| crystal | symmetry | system | theory | result |
|---|---|---|---|---|
| NbC | No. 225 | Pd_Nb center | DFT (r2SCAN) | Bader charge of Pd 0.44 e; magnetic moment of Pd 0 μB; relaxation volume 0.2 Å³; shortest Pd-C distance 2.29 Å |
| CoSi2 | No. 225 | Pd_Si center | DFT (r2SCAN) | Bader charge of Pd -0.34 e; magnetic moment of Pd 0 μB; relaxation volume 5.1 Å³; shortest Pd-Co distance 2.36 Å; shortest Pd-Si distance 2.70 Å |